Calculated properties

At the r2SCAN+rVV10 level, Cs3LiTh2Se6 in No. 12 shows a mean atoms-in-molecules (AIM) charge on Cs of 0.77 e, a mean atoms-in-molecules (AIM) charge on Li of 0.92 e, a mean atoms-in-molecules (AIM) charge on Th of 2.26 e and a mean atoms-in-molecules (AIM) charge on Se of -1.29 e.
At the DFT (r2SCAN) level, Ba2SrPt in No. 52 shows a mean atoms-in-molecules (AIM) charge on Ba of 0.81 e, a mean atoms-in-molecules (AIM) charge on Sr of 0.57 e and a mean atoms-in-molecules (AIM) charge on Pt of -2.20 e.
According to r2SCAN+U, Mg4W2O9 in No. 15 has a mean atoms-in-molecules (AIM) charge on Mg of 1.76 e, a mean atoms-in-molecules (AIM) charge on W of 2.83 e and a mean atoms-in-molecules (AIM) charge on O of -1.41 e.
According to DFT (r2SCAN), Zr4Nb2C3Sb3 in No. 15 has a mean atoms-in-molecules (AIM) charge on Zr of 1.66 e, a mean atoms-in-molecules (AIM) charge on Nb of 1.31 e, a mean atoms-in-molecules (AIM) charge on C of -2.07 e and a mean atoms-in-molecules (AIM) charge on Sb of -1.01 e.
According to DFT (r2SCAN), SmNi2Ge2 in No. 139 has a mean atoms-in-molecules (AIM) charge on Sm of 1.60 e, a mean atoms-in-molecules (AIM) charge on Ni of -0.33 e and a mean atoms-in-molecules (AIM) charge on Ge of -0.46 e.
According to DFT (r2SCAN), Nb4Co5Sb5 in No. 82 has a mean atoms-in-molecules (AIM) charge on Nb of 1.18 e, a mean atoms-in-molecules (AIM) charge on Co of -0.71 e and a mean atoms-in-molecules (AIM) charge on Sb of -0.24 e.
At the DFT (r2SCAN) level, CrFe4Pt in No. 216 shows a mean atoms-in-molecules (AIM) charge on Cr of 0.83 e, a mean atoms-in-molecules (AIM) charge on Fe of 0.08 e and a mean atoms-in-molecules (AIM) charge on Pt of -1.17 e.
According to DFT (r2SCAN), ZrPdAl5 in P4/mmm has a mean atoms-in-molecules (AIM) charge on Zr of 0.92 e, a mean atoms-in-molecules (AIM) charge on Pd of -3.70 e and a mean atoms-in-molecules (AIM) charge on Al of 0.56 e.
According to r2SCAN+rVV10, C6H20Cl4N4 in No. 12 has a mean atoms-in-molecules (AIM) charge on C of 0.17 e, a mean atoms-in-molecules (AIM) charge on H of 0.33 e, a mean atoms-in-molecules (AIM) charge on N of -1.13 e and a mean atoms-in-molecules (AIM) charge on Cl of -0.76 e.
At the r2SCAN+rVV10 level, Ba2Ni2Ge in No. 166 shows a mean atoms-in-molecules (AIM) charge on Ba of 0.76 e, a mean atoms-in-molecules (AIM) charge on Ni of -0.46 e and a mean atoms-in-molecules (AIM) charge on Ge of -0.45 e.
At the DFT (r2SCAN) level, Ta2O5 in No. 10 shows a mean atoms-in-molecules (AIM) charge on Ta of 3.07 e and a mean atoms-in-molecules (AIM) charge on O of -1.23 e.
According to r2SCAN+U, La2NiRhO6 in No. 14 has a mean atoms-in-molecules (AIM) charge on La of 2.16 e, a mean atoms-in-molecules (AIM) charge on Ni of 1.34 e, a mean atoms-in-molecules (AIM) charge on Rh of 1.55 e and a mean atoms-in-molecules (AIM) charge on O of -1.20 e.
At the DFT (r2SCAN) level, Rh7Ir2 in P-31m shows a mean atoms-in-molecules (AIM) charge on Rh of 0.03 e and a mean atoms-in-molecules (AIM) charge on Ir of -0.10 e.
According to DFT (r2SCAN), rhombohedral NaAsF6 has a mean atoms-in-molecules (AIM) charge on Na of 0.93 e, a mean atoms-in-molecules (AIM) charge on As of 3.28 e and a mean atoms-in-molecules (AIM) charge on F of -0.70 e.
According to r2SCAN+U, CaCoAs2O7 in No. 14 has a mean atoms-in-molecules (AIM) charge on Ca of 1.67 e, a mean atoms-in-molecules (AIM) charge on Co of 1.46 e, a mean atoms-in-molecules (AIM) charge on As of 2.83 e and a mean atoms-in-molecules (AIM) charge on O of -1.26 e.
According to r2SCAN+rVV10, Cs2CaThTe4 in P2/m has a mean atoms-in-molecules (AIM) charge on Cs of 0.76 e, a mean atoms-in-molecules (AIM) charge on Ca of 1.48 e, a mean atoms-in-molecules (AIM) charge on Th of 2.08 e and a mean atoms-in-molecules (AIM) charge on Te of -1.27 e.